According to r2SCAN+U, MnTa2P6O21 (P21/c) has a bulk modulus of 38 GPa.
According to r2SCAN+rVV10, LaRbSi2Te2O12 (C2) has a bulk modulus of 78 GPa.
According to r2SCAN meta-GGA, Mo6NdAs2S6 (R-3) has a bulk modulus of 82 GPa.
According to r2SCAN meta-GGA, Ga2Rh3Ti (Cmme) has a bulk modulus of 216 GPa.
According to r2SCAN+rVV10, RbGa2Al5O2N6 (Cmc21) has a bulk modulus of 137 GPa.
According to r2SCAN meta-GGA, Mo3Ti2HfC6 (P63/mcm) has a bulk modulus of 311 GPa.
At the r2SCAN meta-GGA level, Co2HfSi2 (I4/mmm) shows a bulk modulus of 207 GPa.
At the r2SCAN meta-GGA level, Ga4ZrTm (I-4m2) shows a bulk modulus of 89 GPa.